Computed values

Formula & Symmetry & Method & Colour CIELAB (L*) & Colour CIELAB (a*) & Colour CIELAB (b*) & Colour CIELAB (C*) \\
\hline
Mg2Pd9Ag & P4/mmm & DFT (r2SCAN) & 82 & 3 & 0.00 & 3 \\
Fe$_2$NiSi & I4/mmm & DFT (r2SCAN) & 81 & 0.00 & 7 & 7 \\
TaNb$_2$Zn & P4mm & DFT (r2SCAN) & 81 & 1 & 4 & 4 \\
ScRh$_6$Sn$_4$ & P$\bar{6}$m2 & DFT (r2SCAN) & 77 & 5 & 2 & 5 \\
Sc2Mg3Pt4 & C2/m & DFT (r2SCAN) & 81 & 2 & 13 & 14 \\
Ni$_4$Cu$_3$Ge & Pmma & DFT (r2SCAN) & 81 & 1 & 6 & 6 \\
LaMg$_4$Sn$_2$ & P4$_2$/mnm & DFT (r2SCAN) & 80 & 3 & 0.00 & 3 \\
LaCu$_4$Si$_3$ & P4/mmm & DFT (r2SCAN) & 68 & 4 & -6 & 7 \\
La$_3$Rh$_7$Zn$_2$ & R$\bar{3}$m & DFT (r2SCAN) & 81 & -1 & 4 & 4 \\
Mg$_6$Ag$_5$Sn & Immm & DFT (r2SCAN) & 91 & -1 & 0.00 & 1 \\
Cu$_2$ZrGa & Fm$\bar{3}$m & DFT (r2SCAN) & 73 & 6 & -1 & 6 \\
Rh$_3$As$_2$ & P2$_1$/m & DFT (r2SCAN) & 78 & 1 & 1 & 1 \\
Ca2PtZn & P21/m & DFT (r2SCAN) & 77 & -3 & 3 & 4 \\
La$_3$Au$_4$Ga$_4$ & Immm & DFT (r2SCAN) & 77 & -2 & 5 & 6 \\
Ba2MgRh & R3m & r2SCAN+rVV10 & 75 & -3 & -1 & 3 \\
Ba$_2$La$_4$Sb$_3$O$_2$ & I4/mmm & r2SCAN+rVV10 & 60 & -5 & -10 & 11 \\
Pd5Ag7 & C2/m & DFT (r2SCAN) & 80 & 0.00 & 4 & 4 \\
Mg$_2$Pd$_3$Zn & Cmmm & DFT (r2SCAN) & 82 & 2 & 9 & 9 \\
Zr$_5$PtSb$_3$ & P6$_3$/mcm & DFT (r2SCAN) & 76 & 2 & 8 & 8 \\
La$_3$Ge$_2$Cl & Immm & DFT (r2SCAN) & 67 & -1 & -3 & 3 \\
ScNi$_6$P$_4$ & P$\bar{6}$m2 & DFT (r2SCAN) & 71 & 4 & 0.00 & 4 \\
Ca$_2$Zn & I4/mcm & DFT (r2SCAN) & 93 & -2 & 10 & 10 \\
LaPdGa$_2$ & Cmmm & DFT (r2SCAN) & 77 & 3 & 8 & 9 \\
PdNTe & P2$_1$/c & r2SCAN+rVV10 & 73 & 2 & 15 & 15 \\
SrIrAs2 & R-3m & DFT (r2SCAN) & 67 & 2 & 3 & 3 \\
chromium monosilicide & P4/nmm & DFT (r2SCAN) & 74 & 3 & 6 & 7 \\
HfTa$_5$Mo$_4$ & P4/mmm & DFT (r2SCAN) & 78 & 0.00 & 2 & 2 \\
DyFe4Al8 & I4/mmm & DFT (r2SCAN) & 75 & 4 & 1 & 4 \\
Mg$_6$AgGa & I4/mmm & DFT (r2SCAN) & 95 & 0.00 & 0.00 & 0.00 \\
CaSc$_2$Zn$_9$ & R$\bar{3}$m & DFT (r2SCAN) & 74 & 8 & 0.00 & 8 \\
BaSrSn3 & Cmcm & DFT (r2SCAN) & 70 & 4 & -6 & 7 \\
Ti4InBi & Cmmm & DFT (r2SCAN) & 77 & 1 & 2 & 3 \\